When an In atom (neighbours O at 2.07, 2.09, 2.12 and 2.26 Å; nearest metal Ga at 2.81 Å; 2.02 Å from the defect) at an O vacancy holding one H (charge 0; as H on metal; the missing O was bonded to 2 In, 1 Ga and 1 Zn; nearest metals Zn at 1.9 Å, Ga at 1.9 Å, In at 2.0 Å, In at 2.4 Å and Zn at 3.2 Å) in amorphous InGaZnO4 quenched at 3 K/ps is calculated with r2SCAN meta-GGA (remark: a learned potential made the glass; it may ionize in a larger cell; this form is never the stable one in HSE06), the spin-up minus spin-down s-electron count in the atomic PAW sphere is 0.049 electrons, the atomic p spin population (PAW sphere) is 0.051 electrons and the d-orbital spin population in the atom's PAW sphere is 0.015 electrons.

When a Mo atom (bonded to 6 C) of intact adsorbed Mo(CO)6 on clean NiAl(110) slab (coverage 1.08 per nm²) is calculated with RPBE ΔSCF on r2SCAN+rVV10 geometries (remark: not checked against measurements; at best metastable, as a reacted form is lower; less sure for a transition metal in a compound), the vacuum-referenced Mo 3d5/2 binding-energy shift from Mo bonded to 6 C in gas-phase molybdenum hexacarbonyl (using the adsorbate-free surface's work function) is -1.52 eV.

We ran optB88-vdW//rev-vdW-DF2 on CH3 adspecies on the Si termination of Mo5Si3(110) (remark: the same calculation in rev-vdW-DF2 missed its lab check) and found that its chemisorption or physisorption energy (negative if bound) is -2.30 eV and its formation energy relative to CH4(g) and H2(g) is 0.11 eV.

When Al on Cd's site in zinc-blende CdS (F-43m) is calculated with HSE06 hybrid DFT (remark: a further charge may be stable; this method missed its lab check), the max. stable charge state q is 1 e and the lowest thermodynamically stable charge state is 0.00 e.

We ran r2SCAN-D4//ωB97X-D3(BJ) on the gas-phase dissociation Nb(NtBu)(OH)2 → Nb(OH)2 + NtBu (remark: not checked against measurements) and found that its BDE(0 K) is 5.07 eV.

We ran r2SCAN meta-GGA on layered hexagonal (held flat) AlN with Y on 16.7% of the cation sites (clamped to the wurtzite phase's (0001) plane at +2% biaxial strain, one quasi-random Al40Y8N48 cell) (remark: not checked against measurements) and found that its energy difference from the wurtzite film, E − E_film(wurtzite) is 283.3 meV per formula unit.

We ran DD-r2SCAN on an osmium substitutional on gallium in hexagonal gallium(III) nitride (net spin 1 μB at charge +2 and 0 μB at charge +1) (remark: such values missed their lab check) and found that its emission bandwidth at 0 K for electron capture by a center of charge +2 is 0.40 eV and its PL band width W(0 K) for hole capture by the +1 state is 0.39 eV.

When the gas-phase reaction WOF4(NCMe) → WOF4 + MeCN (NCMe: acetonitrile) is calculated with ωB97M(2)//PBE0-D3(BJ) (remark: this method missed its lab check), the bond dissociation enthalpy at 298 K is 77.6 kJ mol⁻¹.

We ran rev-vdW-DF2 on the band of the rock of CH2 bonded to C and N (mixed with the rock of CH3 bonded to C; rock of CH3 bonded to N; the higher in wavenumber of 2 such; one mode per cell) at the reacting site after the step O-H* + Hf(NEtMe)4 → O-Hf(NEtMe)3* + HNEtMe on Si(100)-(2×1):H,OH (one of each per dimer, OH at the same end of every dimer in a row) (1.2 nm² cell) (remark: the product may have lower forms) and found that its band position (harmonic approximation) is 1123 cm^-1.

We ran r2SCAN meta-GGA on the coherent twin boundary on (111) in C (Fd-3m) (with 2×10²⁰ free electrons per cm³) and found that its dilatation normal to the fault plane is 0.028 angstrom.

We ran r2SCAN+rVV10 on the reaction O-Hf(NEtMe)3* + H2S → O-Hf(NEtMe)2(SH)* + HNEtMe (co-reactant's ligand exchange; following O-H* + Hf(NEtMe)4 → O-Hf(NEtMe)3* + HNEtMe; the grafted Hf is bonded to one O and one OH of the surface) on hydroxylated α-cristobalite SiO2(101) with 4.9 single silanols per nm² (1.63 nm² cell) (remark: this method missed its lab check on barriers; a lower path may exist; the saddle may be that of another motion) and found that its ΔE‡ (from the adsorbed state) is 0.41 eV, its ΔETS with reactants at infinite separation as reference is -0.07 eV, its energy barrier of the reverse surface reaction, from adsorbed products is 0.60 eV and its ΔE‡_overall, largest rise from any state to a subsequent one, desorption step included is 0.45 eV.

When gaseous GeFI⁺ (doublet, cation of: fluoroiodogermylene) is calculated with ωB97X-D3(BJ), the harmonic vibrational frequency of mode 1 of 3 (ascending order) is 108 cm^-1, the harmonic vibrational frequency of mode 2 of 3 (ascending order) is 176 cm^-1 and the harmonic vibrational frequency of mode 3 of 3 (ascending order) is 747 cm^-1.

When cation-deficient wurtzite Al0.75Sc0.25N with 2.08% of cation sites vacant to compensate O on 6.25% of anion sites ((0001) film at +2% biaxial strain, one quasi-random Al35Sc12N45O3 cell) is calculated with DFT-LDA (remark: not checked against measurements), the cell parameter a is 3.267 angstrom and the cell parameter c is 4.830 angstrom.

When HfO2 (polar orthorhombic Pca2₁) doped with Ca on 3.12% of the cation sublattice and charge-balanced by vacancies on 1.56% of O sites (clamped to the polar phase's (001) plane at -3% biaxial strain, in its own lowest orientation, one quasi-random Hf31CaO63 cell) is calculated with r2SCAN meta-GGA (remark: not checked against measurements), the calculated E_gap (counting any defect levels) is 4.17 eV.

We ran ωB97M(2)//PBE0-D3(BJ) on the gas-phase reaction InMe2(nPr) → InHMe2 + propene (remark: not checked against measurements) and found that its HTS − H_reactants at 298 K, single step is 142.1 kJ mol⁻¹.

When the gas-phase dissociation of the weakly bound complex CHClI2⁻ into CHClI and I⁻ is calculated with ωB97M-V//ωB97X-D3(BJ) (remark: not checked against measurements), the reaction energy for dissociation at 0 K is 0.41 eV.